DFT results

Compound & Space group & Theory & Incompressibility [GPa] & measured \\
\hline
tetragonal Zn2Ni3CoSc6 & I4mm, tetragonal & PET-OMat-S (machine-learned potential) & 92 & - \\
hexagonal PdCaP & P6_3/mmc, hexagonal & PET-OMat-S (machine-learned potential) & 77 & - \\
tetragonal ZnAgPd2 & P4/mmm, tetragonal & HSE06 & 130 & - \\
tetragonal Ir3W2Nb & P4/mmm, tetragonal & PET-OMat-S (machine-learned potential) & 299 & - \\
monoclinic lead hafnate (PbHfO3) & P2_1/m, monoclinic & r2SCAN & 87 & PbHfO3 (orthorhombic perovskite, Pbam): bulk modulus = 142 GPa \\
rhombohedral SnCdPb2Te4 & R3m, rhombohedral & PBEsol & 48 & - \\
rhombohedral TaLaCa2Se6 & R-3, rhombohedral & GAM & 45 & - \\
rhombohedral AgY2C & R-3m, rhombohedral & PBEsol & 79 & - \\